First-principles data

Task: estimate the HSE06 on r2SCAN+rVV10 geometries result for an unsupported (100) nanosheet comprising 6 cationic layers of orthorhombic Pca21-HfO2 (c as the polar axis, uptake of 3 H2O per surface in a 25 Å² cell) (remark: not checked against measurements; the bare film is only metastable; some molecules are loosely bound and turn easily; sensitive to the arrangement of H).
Answer: ionization energy shift with respect to the bare film (referenced to the bulk band edge, average of both faces) -1.61 eV

Task: estimate the r2SCAN+rVV10 result for an unsupported (010) nanosheet comprising 2 cationic layers of orthorhombic Pca21-Hf0.5Zr0.5O2 (both faces modified, each with 2 × (2 F replacing one O) per 27 Å² cell, Hf and Zr occupying alternate planes, polar along c) (remark: not checked against measurements; the bare film is only metastable; it may have no barrier to the lower form; only metastable).
Answer: ionization energy shift with respect to the bare film (referenced to the bulk band edge, average of both faces) 2.69 eV

Q: What does r2SCAN+rVV10 give for an unsupported 5-cation-layer ZrO2 (111) slab cleaved from the centrosymmetric orthorhombic Pbcn phase (H2O adsorbed on both surfaces at 2 per 48 Å² each, indexed to lattice parameters 5.0, 5.6 and 5.2 Å) (remark: not checked against measurements; the Pbcn crystal isn't quite a minimum; the bare film is only metastable; it may have no barrier to the lower form; sensitive to the arrangement of H; only metastable)?
A: The ionization energy shift with respect to the bare film (referenced to the bulk band edge, average of both faces) is 0.08 eV.